Simulation summary

crystal	theory	result
P63/mmc MoS2(0001) on R-3c Ga2O3(0001)	r²SCAN+rVV10	work per unit area to separate the interface into two free surfaces 0.44 J m-2; d_min (film–substrate) 2.68 Å; interfacial dipole -0.59 eV
Pnma CoB(001) on P63/mmc Mo2GaC(0001)	r²SCAN+rVV10	work per unit area to separate the interface into two free surfaces 6.24 J m-2; d_min (film–substrate) 2.36 Å; Φ(CoB) − Φ(Mo2GaC) 0.43 eV